| formula | symmetry | case | method | remark | result |
|---|---|---|---|---|---|
| bixbyite indium sesquioxide | - | Cu_In center, charge +1, spin 3/2, on the In site with 6 O at a mean 2.18 Å, about C1 symmetry, nucleus: O with 1 Cu at 2.02 Å and 2 In at 2.26 to 2.37 Å, 2.02 Å from the atom with the most spin | r²SCAN on HSE06 geometries | the ground state is unsure | quadrupole coupling eQVzz/h of ¹⁷O -9.47 MHz; net spin on the atom (in its Voronoi cell) 0.752 electrons |
| InGaZnO4 (IGZO) | P2/m | (Mg_Zn–Zn_Ga) defect complex, Ga and Zn ordered in rows, charge 0, spin 1/2, about C1 symmetry, nucleus: O with 1 Mg at 2.00 Å and 3 In at 2.17 to 2.18 Å, 2.85 Å from the atom with the most spin | r²SCAN on HSE06 geometries | - | quadrupole coupling eQVzz/h of ¹⁷O 1.90 MHz; net spin on the atom (in its Voronoi cell) 0.028 electrons |
| baddeleyite (zirconium oxide) | - | Cu_Zr center, charge +2, spin 3/2, about C1 symmetry, nucleus: O with 3 Zr at 2.08 to 2.16 Å, 6.09 Å from the atom with the most spin | r²SCAN on HSE06 geometries | a lower, rearranged state exists; the ground state is unsure | quadrupole coupling eQVzz/h of ¹⁷O -1.55 MHz; net spin on the atom (in its Voronoi cell) 0.069 electrons |
| monoclinic hafnium dioxide | - | Cr_Hf center, charge -2, spin 2, about C1 symmetry, nucleus: O with 2 Hf at 1.99 to 2.07 Å and 1 Cr at 2.00 Å, 2.0 Å from the atom with the most spin | DD-PBE0 on HSE06 geometries | the sign means little, as η is near 1 | quadrupole coupling eQVzz/h of ¹⁷O 0.61 MHz |
| alpha-quartz SiO2 | P3221 | C on O's site, charge 0, spin 1, about C1 symmetry, nucleus: O with 2 Si at 1.60 to 1.61 Å, 2.77 Å from the atom with the most spin | r²SCAN on HSE06 geometries | - | quadrupole coupling eQVzz/h of ¹⁷O -4.75 MHz; net spin on the atom (in its Voronoi cell) 0.025 electrons |
| α-aluminium oxide | - | (Mg_Al–H_i) defect complex, charge -1, spin 1/2, about C3 symmetry, nucleus: O with 4 Al at 1.88 to 1.99 Å and 1 H at 2.03 Å, 2.03 Å from the atom with the most spin, mean of 3 alike | r²SCAN on HSE06 geometries | this charge is never the stable one | quadrupole coupling eQVzz/h of ¹⁷O 2.20 MHz; net spin on the atom (in its Voronoi cell) 0.055 electrons |
| sinoite (disilicon dinitride oxide) | - | (C_N–H_i) defect complex, charge -1, spin 1/2, about C1 symmetry, nucleus: O with 2 Si at 1.60 to 1.64 Å, 2.34 Å from the atom with the most spin | r²SCAN on HSE06 geometries | this charge is never the stable one | quadrupole coupling eQVzz/h of ¹⁷O -5.06 MHz; net spin on the atom (in its Voronoi cell) 0.050 electrons |
| B4 zinc(II) oxide | - | Pt_Zn center, charge +2, spin 1, about C3v symmetry, nucleus: O with 1 Pt at 2.03 Å and 3 Zn at 2.05 Å, 2.03 Å from the atom with the most spin | r²SCAN on HSE06 geometries | the ground state is unsure | quadrupole coupling eQVzz/h of ¹⁷O -5.56 MHz; net spin on the atom (in its Voronoi cell) 0.021 electrons |
| rutile titania | P4_2/mnm | F_O center, charge 0, spin 1/2, about Cs symmetry, nucleus: O with 3 Ti at 1.88 to 2.02 Å, 2.02 Å from the atom with the most spin | DD-PBE0 on HSE06 geometries | the sign means little, as η is near 1 | quadrupole coupling eQVzz/h of ¹⁷O 1.19 MHz |
| HfSiO4 (hafnium orthosilicate) | I4_1/amd | N_O center, charge +3, spin 1, about C1 symmetry, nucleus: O with 1 Si at 1.63 Å and 2 Hf at 2.15 to 2.22 Å, 2.92 Å from the atom with the most spin | r²SCAN on HSE06 geometries | this charge is never the stable one; a lower, rearranged state exists | quadrupole coupling eQVzz/h of ¹⁷O -2.34 MHz; net spin on the atom (in its Voronoi cell) 0.017 electrons |
| ordered Hf0.5Zr0.5O2 | Pc | Al_Zr center, polar orthorhombic phase, Hf and Zr in alternate (001) planes, charge +1, spin 1, about C1 symmetry, nucleus: O with 1 Al at 1.93 Å, 2 Hf at 2.13 to 2.42 Å and 1 Zr at 2.32 Å, 2.7 Å from the atom with the most spin | DD-PBE0 on HSE06 geometries | a lower, rearranged state exists; the sign means little, as η is near 1 | quadrupole coupling eQVzz/h of ¹⁷O -1.22 MHz |